r2SCAN+rVV10 run on trigonal Sn2Bi2Se2S3 (No. 164), orbitals: Bi S Se Sn finished: monolayer VBM Se(p) fraction = 12 %, Sn s-orbital character of the VBM in the freestanding monolayer = 21 %, monolayer VBM Sn(p) fraction = 8 %, monolayer CBM Bi(s) fraction = 1 %, Bi p contribution to the monolayer conduction band minimum = 33 %, monolayer CBM S(s) fraction = 17 %